Computed values

Calculations on GaAl3As2Sb2 (Cm) with DFT-PBEsol yield an E_form of -0.2 eV atom⁻¹.
With DFT-HSE06, we obtain for Co2CuTi2 (P4/mbm) (remark: doubtful: it includes the strain energy of another functional's geometry) an E_form of 0.0 eV atom⁻¹.
With DFT-PBEsol, we obtain for Ge3S2Se3Sn2 (Cm) an E_form of -0.3 eV atom⁻¹.
Calculations on GePdPt (P4/nmm) with MS-B86bl (remark: doubtful: it includes the strain energy of another functional's geometry) yield an E_form of -0.5 eV atom⁻¹.
With DFT-r2SCAN, we obtain for ordered InP0.6As0.4 (C2) an E_form of -0.4 eV atom⁻¹.
With SG4, we obtain for a two-dimensional structure of Hf3S2Se8Ta2 (Cm) (1 ML) (remark: doubtful: it includes the strain energy of another functional's geometry) an E_form of -1.1 eV atom⁻¹.
Calculations on Ta4Nb3WIr2 (Amm2) with DFT-HSE06 yield an E_form of -0.4 eV atom⁻¹.
Calculations on Cu2Ni (P-3m1) with DFT (LDA) (remark: doubtful: it includes the strain energy of another functional's geometry) yield an E_form of 0.0 eV atom⁻¹.
With DFT-HSE06, we obtain for AuLa2Ni3Pd3 (Cm) an E_form of -0.6 eV atom⁻¹.
With r²SCAN+D3(BJ), we obtain for a two-dimensional structure of Hf2Se4Te6Zr3 (Cm) (1 ML) an E_form of -1.1 eV atom⁻¹.
Calculations on La4Y3AlO12 (P-1) with DFT-PBEsol yield an E_form of -3.5 eV atom⁻¹.
Calculations on MoSe3TaTe (Pmm2) with r²SCAN+rVV10 yield an E_form of -0.7 eV atom⁻¹.
Calculations on Ag2AuSn (I-4m2) with MS-PBEl (remark: doubtful: it includes the strain energy of another functional's geometry) yield an E_form of -0.1 eV atom⁻¹.
Calculations on CaSc2Pt3 (P4/mmm) with MS-B86bl (remark: doubtful: it includes the strain energy of another functional's geometry) yield an E_form of -1.1 eV atom⁻¹.
Calculations on AlCoTa4 (P4/mcc) with mBEEF (remark: doubtful: it includes the strain energy of another functional's geometry) yield an E_form of -0.2 eV atom⁻¹.
With PET-MAD-S 1.6 (machine-learned potential), we obtain for orthorhombic Br3CsPb an E_form of -1.6 eV atom⁻¹.
With DFT-PBEsol, we obtain for HfPt3Ti (Cmcm) an E_form of -1.0 eV atom⁻¹.
Calculations on MnGaSn (I4/mmm) with DFT-PBEsol yield an E_form of -0.1 eV atom⁻¹.
With DFT-PBEsol, we obtain for MnSe4Sn4Te (I4/m) an E_form of -0.3 eV atom⁻¹.
Calculations on Co2IrTi3 (P-3m1) with BEEF-vdW (remark: doubtful: it includes the strain energy of another functional's geometry) yield an E_form of -0.5 eV atom⁻¹.
With DFT-PBEsol, we obtain for Fe2O6Sr (P-31m) (remark: not the ground state) an E_form of -1.6 eV atom⁻¹.
With DFT-r2SCAN, we obtain for CoPTe (P21/c) (remark: doubtful: it includes the strain energy of another functional's geometry) an E_form of -0.3 eV atom⁻¹.
Calculations on CoNb2Ni3 (P63/mmc) with SevenNet-l3i5 (machine-learned potential) yield an E_form of -0.2 eV atom⁻¹.
Calculations on HoCuPb (P63mc) with DFT-PBEsol (remark: doubtful) yield an E_form of -0.5 eV atom⁻¹.
With PET-MAD-S 1.6 (machine-learned potential), we obtain for Zr8In4AlGa3 (I4/mmm) an E_form of -0.5 eV atom⁻¹.
With DFT-PBEsol, we obtain for Zn4AsP7 (P1) an E_form of -0.2 eV atom⁻¹.
With rev-vdW-DF2, we obtain for Hf2WTiTe8 (C2/m) an E_form of -0.5 eV atom⁻¹.
With DFT-HSE06, we obtain for AlCuPdPt (Fmmm) an E_form of -0.8 eV atom⁻¹.
With DFT-HSE06, we obtain for Ba2Se4Ti (I4/mmm) (remark: doubtful: it includes the strain energy of another functional's geometry) an E_form of -1.8 eV atom⁻¹.
With DFT-HSE06, we obtain for Ca2Rh2Sb (C2/c) (remark: doubtful: it includes the strain energy of another functional's geometry) an E_form of -0.8 eV atom⁻¹.
With DFT-r2SCAN, we obtain for ZrRuAl (P-62m) an E_form of -0.7 eV atom⁻¹.
Calculations on Cd4ZnS4Se (Imm2) with DFT-HSE06 yield an E_form of -0.8 eV atom⁻¹.